First-principles data

| formula | space group | functional | result |
|---|---|---|---|
| MnRu2As | Fm-3m | DFT-r2SCAN | Mn 3d electron count per atom (filled states) 5.6; band center ε_3d − E_F of occupied Mn states -3.19 eV; Ru 4d electron count per atom (filled states) 7.5; band center ε_4d − E_F of occupied Ru states -3.03 eV; As 4s electron count per atom (filled states) 1.5; band center ε_4s − E_F of occupied As states -13.04 eV |
| ThPoO | P4/nmm | r²SCAN+rVV10 | electron effective mass in the ab plane 0.33 m₀; electron effective mass along the c axis 11 m₀ |